Computed values

Compound, Case, Theory, Remark, ¹¹⁵In quadrupolar coupling constant C_Q [MHz]
non-crystalline InGaZnO4, "In atom (bonded to 6 O at 2.09 to 2.38 Å), no defects, quench #2", LAK on r2SCAN geometries, "such values missed their lab check, which had only other elements; a learned potential made the glass", 192